Calculated properties

NaSmCl4 (P-1) by r2SCAN+rVV10 -> V_zz at the Na nucleus -0.23 ×10²¹ V/m², asymmetry parameter of the electric field gradient at Na 0.66, magnitude of C_Q(Na) 0.579 MHz, highest ν_NQR(Na) 0.309 MHz
GaNi4Hf (F-43m) by r²SCAN -> elastic constant C11 268 GPa, elastic constant C12 160 GPa, elastic constant C44 87.8 GPa
Zr3Pd4Bi2Sb2 (I-42m) by r²SCAN -> bulk-to-shear modulus ratio 2.48, longitudinal sound velocity 4.31 km s⁻¹, v_t 2.21 km s⁻¹, Debye-averaged speed of sound 2.47 km s⁻¹, Debye temperature T_D 257 K, minimum lattice contribution to the thermal conductivity 0.59 W/mK
Y2PdZn (P4/mmm) by r²SCAN -> ρλ product along the least favorable axis 16.1 ×10⁻¹⁶ Ω m²
HfK2H6 (P-62m) by r²SCAN -> atomic volume 12.5 Å^3/atom
Ac2InSbO7 (Imma) by HSE06 -> theoretical E_g^dir 3.41 eV, theoretical E_g^SOC 3.42 eV, theoretical direct band gap with SOC 3.42 eV
C15H15NO4S (P-1) by r2SCAN+rVV10 -> m_h* (17° from b) 17 m_e, hole effective mass along a direction 20° from [01−1] 39 m_e
CoZr2B6 (Pbam) by r²SCAN -> theoretical E_g 0.00 eV
Al2Zn3 (P2_1/m) by r²SCAN -> elastic constant C44 19.6 GPa, elastic constant C55 38.3 GPa, elastic constant C66 18.1 GPa, elastic constant C15 -23.6 GPa, elastic constant C25 -0.4 GPa, elastic constant C35 28.1 GPa
MoCrRhIr (Pmmm) by r²SCAN -> D(E_F) with spin-orbit interaction 0.74 per eV per atom
TiY2Li3S6 (C2/m) by r2SCAN shifted to the HSE06 gap -> theoretical excess of the optical onset over the energy gap 0.27 eV, energy at which direct absorption first reaches 10 per micrometre 4.03 eV, direct absorption coefficient at 589 nm 0.22 per μm, ideal solar cell efficiency for a 0.5 μm thick absorber with direct absorption only 9.5 %
Fe2Li2Cl7 (C2/m) by r2SCAN+U+rVV10 -> shortest Fe–Cl distance 2.24 angstrom, shortest Li–Cl distance 2.54 angstrom